compound  space group  case  functional  remark  net spin moment of the cell [μB]
orthorhombic RbCu₂VS₄  Ama2  P substitutional on S (P_S) (next to 2 Cu and 1 V), 1/16 substitution  r2SCAN+D3(BJ)  -  1
tetragonal Fe₈Al  I4/mmm  neutral Al-on-Fe antisite defect (Al_Fe) (next to 2 Al and 12 Fe), simulation box of 27 atoms  r²SCAN  doubtful  58.57